Computed values

gas-phase dissociation AlMe2(nPr) → AlMe2 + nPr / CCSD(T)//ωB97X-D3(BJ) (remark: not checked against measurements) / bond dissociation energy at 0 K 3.35 eV
gas-phase dissociation SnH3Ph → SnH2Ph + H / CCSD(T)//ωB97X-D3(BJ) (remark: not checked against measurements) / bond dissociation energy at 0 K 3.19 eV
gas-phase dissociation SiMe(NHMe) → Si(NHMe) + CH3 / r2SCAN-D4//ωB97X-D3(BJ) (remark: not checked against measurements) / bond dissociation energy at 0 K 2.86 eV
reaction HfHCl(g) → HfH(g) + Cl(g) / CCSD(T)//ωB97X-D3(BJ) (remark: not checked against measurements) / bond dissociation energy at 0 K 5.12 eV
gas-phase dissociation RhCp → Rh + Cp / r2SCAN-D4//ωB97X-D3(BJ) (remark: not checked against measurements; a ground state's spin is unsure; an atom's spin-orbit lowering may be too small) / bond dissociation energy at 0 K 3.12 eV
gas-phase dissociation PPhCl2 → PPhCl + Cl / B2GP-PLYP-D3(BJ)//ωB97X-D3(BJ) (remark: not checked against measurements) / bond dissociation energy at 0 K 3.29 eV
the gas-phase dissociation SnF2Br2 → SnFBr2 + F / B2GP-PLYP-D3(BJ)//ωB97X-D3(BJ) (remark: not checked against measurements) / bond dissociation energy at 0 K 4.50 eV
gas-phase dissociation SiMe(OMe)2 → Si(OMe)2 + CH3 / ωB97M-V//ωB97X-D3(BJ) (remark: not checked against measurements) / bond dissociation energy at 0 K 1.55 eV
gas-phase dissociation Zr(MeCp)2(OMe) → Zr(MeCp)2 + OCH3 / B2GP-PLYP-D3(BJ)//ωB97X-D3(BJ) (remark: not checked against measurements) / bond dissociation energy at 0 K 4.93 eV
the gas-phase dissociation CH3CHFCH3 → CH3CHFCH2 + H, parent molecule: 2-fluoropropane / CCSD(T)//ωB97X-D3(BJ) (remark: not checked against measurements) / bond dissociation energy at 0 K 4.37 eV
gas-phase dissociation Si(vinyl)Cl2 → Si(vinyl)Cl + Cl / r2SCAN-D4//ωB97X-D3(BJ) (remark: not checked against measurements) / bond dissociation energy at 0 K 3.55 eV
reaction ClCO(g) → CO(g) + Cl(g) / r2SCAN-D4//ωB97X-D3(BJ) (remark: not checked against measurements) / bond dissociation energy at 0 K 0.79 eV
gas-phase dissociation MgH(NEtMe) → Mg(NEtMe) + H / B2GP-PLYP-D3(BJ)//ωB97X-D3(BJ) (remark: not checked against measurements) / bond dissociation energy at 0 K 2.88 eV
reaction TiCl3(NSi2H6)(g) → TiCl2(NSi2H6)(g) + Cl(g) / r2SCAN-D4//ωB97X-D3(BJ) (remark: not checked against measurements) / bond dissociation energy at 0 K 4.33 eV
reaction WBr2(g) → WBr(g) + Br(g) / B2GP-PLYP-D3(BJ)//ωB97X-D3(BJ) (remark: not checked against measurements) / bond dissociation energy at 0 K 4.00 eV
reaction MnS2(g) → MnS(g) + S(g) / CCSD(T)//ωB97X-D3(BJ) (remark: not checked against measurements) / bond dissociation energy at 0 K 2.82 eV
gas-phase dissociation AlMe2(PH3) → AlMe2 + PH3 / ωB97M-V//ωB97X-D3(BJ) (remark: not checked against measurements) / bond dissociation energy at 0 K 0.32 eV
the gas-phase dissociation Bi(OMe) → Bi + OCH3 / B2GP-PLYP-D3(BJ)//ωB97X-D3(BJ) (remark: not checked against measurements) / bond dissociation energy at 0 K 2.24 eV
reaction SeO2Cl2(g) → SeOCl2(g) + O(g) / CCSD(T)//ωB97X-D3(BJ) (remark: not checked against measurements) / bond dissociation energy at 0 K 2.29 eV
HfF2 + NH2 dissociation channel of the isolated HfF2(NH2) molecule / ωB97M-V//ωB97X-D3(BJ) (remark: not checked against measurements; the spin-orbit correction may lower a closed shell slightly too much) / bond dissociation energy at 0 K 4.31 eV
the gas-phase dissociation GeCl(OMe) → Ge(OMe) + Cl / r2SCAN-D4//ωB97X-D3(BJ) (remark: not checked against measurements) / bond dissociation energy at 0 K 4.34 eV
AuCl + N2 dissociation channel of the isolated AuCl(N2) molecule / ωB97M-V//ωB97X-D3(BJ) (remark: not checked against measurements) / bond dissociation energy at 0 K 1.10 eV
the gas-phase dissociation GaH3(C2H4) → GaH3 + C2H4 / r2SCAN-D4//ωB97X-D3(BJ) (remark: not checked against measurements) / bond dissociation energy at 0 K 0.42 eV
gas-phase dissociation Sc(SiMe3)Cl2 → ScCl2 + SiMe3 / PBE0-D3(BJ)//ωB97X-D3(BJ) (remark: not checked against measurements) / bond dissociation energy at 0 K 2.30 eV